Computed values

Compound & System & Method & Remark & pre-reactive complex energy relative to the separated reactants (free molecule and empty glass) [eV] \\
\hline
hydrogenated amorphous silicon (a-Si:H) containing 10% hydrogen (H₁₂Si₁₀₈ supercell) & reaction Si-H + HF → Si-F + H2 of one molecule with one Si-H bond, at one 1.49 Å bond picked for a low transition state, with the attacked Si bonded to H at 1.49, H at 1.49, Si at 2.30 and Si at 2.30 Å, and the leaving H to Si at 1.49 Å, the 1st of 2 such & PBE0-D3(BJ) on r2SCAN+rVV10 geometries & not checked against measurements; a learned potential made the glass; some cells of the glass have a lower form & -0.33 \\
fluorosilicate glass (SiOF) with 7% F (modelled as Si36F8O68) & reaction Si-F + HCl → Si-Cl + HF of one molecule with one Si-F bond, at one 1.58 Å bond picked for a low transition state, with the attacked Si bonded to F at 1.58, O at 1.60, O at 1.61 and O at 1.61 Å, and the leaving F to 1 Si & r2SCAN on r2SCAN+rVV10 geometries & not checked against measurements; the glass is a bond-switching model & 0.02 \\
organosilicate glass (SiCOH) with one methyl group to three Si (modelled as Si30C10O55H30) & reaction Si-O + NH3 → Si-NH2 + H-O of one molecule with one Si-O bond, at one 1.62 Å bond picked as typical, with the attacked Si bonded to 4 O, and the leaving O to 2 Si at an angle of 137° to the bond & r2SCAN+rVV10 & not checked against measurements; the glass is a bond-switching model & -0.31 \\
Si₂N₂O glass & reaction Si-O + H2 → Si-H + H-O of one molecule with one Si-O bond, attack on Si bonded to 3 O and 1 N, cleaving one typical 1.6 Å bond to O that bridges 2 Si at 145° & PBE0-D3(BJ) on r2SCAN+rVV10 geometries & not checked against measurements; a learned potential made the glass & -0.12 \\
amorphous SiO2 with one OH group to six Si (modelled as Si36O75H6) & reaction Si-O + H2 → Si-H + H-O of one molecule with one Si-O bond, at one 1.62 Å bond picked as typical, with the attacked Si bonded to 4 O, and the leaving O to 2 Si at an angle of 131° to the bond & rev-vdW-DF2 on r2SCAN+rVV10 geometries & not checked against measurements; the glass is a bond-switching model & 0.47 \\
amorphous SiBCN network in which 8% of the atoms are hydrogen (simulation cell Si$_{28}$B$_{24}$N$_{54}$C$_{8}$H$_{10}$) & reaction B-N + H2 → B-H + H-N of one molecule with one B-N bond, representative site, bond length 1.49 Å, first shell of attacked B: 2 N + 1 C, first shell of leaving N: 1 B + 2 Si at 104° and 129° to the bond & PBE0-D3(BJ) on r2SCAN+rVV10 geometries & not checked against measurements; the glass is a bond-switching model; this glass's gap and easiest reactions may be those of defects & -0.18 \\
borosilicate glass with four B to 15 Si (modelled as Si30B8O72) & reaction B-O + H2O → B-OH + H-O of one molecule with one B-O bond, at one 1.36 Å bond picked as typical, with the attacked B bonded to 3 O, and the leaving O to 1 B and 1 Si at an angle of 150° to the bond & r2SCAN on r2SCAN+rVV10 geometries & not checked against measurements; the glass is a bond-switching model & -0.37 \\
organosilicate glass (SiCOH) with 25% of its bridges as Si-CH₂-Si (Si₃₂C₁₆O₄₈H₃₂ model) & reaction Si-O + HCl → Si-Cl + H-O of one molecule with one Si-O bond, scissile bond of 1.63 Å chosen to give a low-energy transition structure, attacked Si center bearing 3 O and 1 C, departing O 2-fold coordinated by Si with a bond angle of 130° & r2SCAN+rVV10 & not checked against measurements; the glass is a bond-switching model & -0.48 \\
BPSG with an atomic ratio B:P:Si = 3:2:14 (modeled as Si₂₈B₆P₄O₇₅) & reaction B-O + NH3 → B-NH2 + H-O of one molecule with one B-O bond, for one 1.36 Å bond taken as typical, with O (linking 1 B and 1 Si at 127°) displaced from the attacked B (3-fold coordinated by O) & r2SCAN+rVV10 & not checked against measurements; the glass is a bond-switching model & -0.80 \\
amorphous Si₄₄O₆₆ cell representing SiOₓ at x = 1.5 & reaction Si-O + HF → Si-F + H-O of one molecule with one Si-O bond, at one 1.65 Å bond picked for a low product, with the attacked Si bonded to 2 O and 2 Si, and the leaving O to 2 Si at an angle of 153° to the bond & PBE0-D3(BJ) on r2SCAN+rVV10 geometries & not checked against measurements; the glass is a bond-switching model & -0.34 \\
HfAl₂O₅ glass & reaction Al-O + NH3 → Al-NH2 + H-O of one molecule with one Al-O bond, at one 1.83 Å bond picked for a low transition state and for a low product, with the attacked Al bonded to 4 O, and the leaving O to 2 Al and 1 Hf at angles of 109° and 132° to the bond & PBE0-D3(BJ) on r2SCAN+rVV10 geometries & not checked against measurements; a learned potential made the glass; other bonds change too; the search is unsure in glasses with a metal & 0.27 \\
phosphorus-doped oxide (PSG) with 1 P per 8 Si (Si₃₂P₄O₇₄ cell) & reaction P-O + HF → P-F + H-O of one molecule with one P-O bond, for one 1.56 Å bond taken as typical, with O (linking 1 P and 1 Si at 143°) displaced from the attacked P (4-fold coordinated by O) & r2SCAN+rVV10 & not checked against measurements; the glass is a bond-switching model & -0.64 \\
hydrogenated amorphous silicon carbonitride (SiCN:H) with 39% H (modelled as Si36N22C28H54) & reaction Si-H + HF → Si-F + H2 of one molecule with one Si-H bond, at one 1.47 Å bond picked as typical, with the attacked Si bonded to 1 H and 3 N, and the leaving H to 1 Si & rev-vdW-DF2 on r2SCAN+rVV10 geometries & not checked against measurements; the glass is a bond-switching model & -0.43 \\
MgSiO₃ glass & reaction Si-O + H2O → Si-OH + H-O of one molecule with one Si-O bond, for one 1.55 Å Si–O bond chosen for a low-energy transition state, attacked Si bonded to 4 O, leaving O bonded to 1 Si and 1 Mg with a bond angle of 151° & rev-vdW-DF2 on r2SCAN+rVV10 geometries & not checked against measurements; a learned potential made the glass; other bonds change too; the search is unsure in glasses with a metal & -0.39 \\
amorphous carbon-doped silicon oxide (SiCOH) with a methyl/Si molar ratio of two thirds (represented by Si₂₇C₁₈O₄₅H₅₄) & reaction Si-O + CH3OH → Si-OCH3 + H-O of one molecule with one Si-O bond, breaking one 1.63 Å bond, chosen for its low saddle-point energy, between an attacked Si with 4 O ligands and a leaving O linking 2 Si at an angle of 134° & r2SCAN+rVV10 & not checked against measurements; the glass is a bond-switching model & -0.53 \\
hydrogenated amorphous silicon carbide (SiC:H) with 42% H (modelled as Si40C44H60) & reaction Si-CH3 + NH3 → Si-NH2 + CH4 of one molecule with one Si-CH3 bond, at one 1.87 Å bond picked for a low transition state, with the attacked Si bonded to 1 H and 3 C, and the leaving C to 3 H and 1 Si at angles of 107°, 112° and 114° to the bond & r2SCAN on r2SCAN+rVV10 geometries & not checked against measurements; the glass is a bond-switching model & 0.18 \\
Zr₂Al₂O₇ glass & reaction Al-O + H2O → Al-OH + H-O of one molecule with one Al-O bond, one typical bond, r(Al–O) = 1.81 Å, CN(attacked Al) = 5 O, CN(leaving O) = 1 Al + 2 Zr, θ at O = 112°, 133° relative to the bond & PBE0-D3(BJ) on r2SCAN+rVV10 geometries & not checked against measurements; a learned potential made the glass; other bonds change too; the search is unsure in glasses with a metal & 0.72 \\
amorphous hydrogenated silicon carbonitride (a-SiCN:H) containing 21 at.% hydrogen (Si₄₆N₃₂C₂₆H₂₈ model) & reaction Si-C + HF → Si-F + H-C of one molecule with one Si-C bond, for one representative 1.91 Å Si–C bond, attacked Si coordinated by 2 N and 2 C, leaving C by 1 H and 3 Si, at 97°, 112° and 127° to the breaking bond & r2SCAN on r2SCAN+rVV10 geometries & not checked against measurements; the glass is a bond-switching model; this glass's gap and easiest reactions may be those of defects & -0.45 \\
Al₂O₃ glass & reaction Al-O + H2O → Al-OH + H-O of one molecule with one Al-O bond, one bond selected for low E_TS, r = 1.72 Å, CN(attacked Al) = 4 O, CN(leaving O) = 3 Al, θ(Al–O–Al) = 127° and 148° relative to the bond & rev-vdW-DF2 on r2SCAN+rVV10 geometries & not checked against measurements; a learned potential made the glass; other bonds change too; the search is unsure in glasses with a metal; includes a lasting rearrangement of the glass & -0.72 \\
Al₂SiO₅ glass & reaction Al-O + H2O → Al-OH + H-O of one molecule with one Al-O bond, one representative bond, d(Al–O) = 1.8 Å, forming ∠Al–O–Al = 123° and 127°, attacked Al bound to 4 O, leaving O to 3 Al & PBE0-D3(BJ) on r2SCAN+rVV10 geometries & not checked against measurements; a learned potential made the glass; other bonds change too; the search is unsure in glasses with a metal & 0.76 \\
As₂Se₃ glass & reaction As-Se + H2O → As-OH + H-Se of one molecule with one As-Se bond, attack at the As of one AsSe3 unit, 2.43 Å bond taken as typical, leaving Se shared by 2 As with a bridging angle of 98° & rev-vdW-DF2 on r2SCAN+rVV10 geometries & not checked against measurements; a learned potential made the glass & -0.29 \\
Na₂Si₂O₅ glass & reaction Si-O + H2O → Si-OH + H-O of one molecule with one Si-O bond, for one 1.57 Å Si–O bond chosen for a low-energy transition state, attacked Si bonded to 4 O, leaving O bonded to 1 Si and 3 Na at 119°, 119° and 120° to that bond & PBE0-D3(BJ) on r2SCAN+rVV10 geometries & not checked against measurements; a learned potential made the glass; other bonds change too; the search is unsure in glasses with a metal & -1.10 \\
InGaZnO₄ glass & reaction In-O + H2O → In-OH + H-O of one molecule with one In-O bond, at one 2.27 Å bond picked as typical, with the attacked In bonded to 6 O, and the leaving O to 2 Ga, 1 Zn and 1 In at angles of 95°, 96° and 96° to the bond & PBE0-D3(BJ) on r2SCAN+rVV10 geometries & not checked against measurements; a learned potential made the glass; other bonds change too; the search is unsure in glasses with a metal & 0.35 \\
LaAlO₃ glass & reaction La-O + NH3 → La-NH2 + H-O of one molecule with one La-O bond, single typical site, bond length 2.59 Å, first shell of target La: 7 O, of leaving O: 1 Al and 3 La, angles to the bond at O: 92°, 99°, 102° & r2SCAN on r2SCAN+rVV10 geometries & not checked against measurements; a learned potential made the glass; other bonds change too; the search is unsure in glasses with a metal & 0.53 \\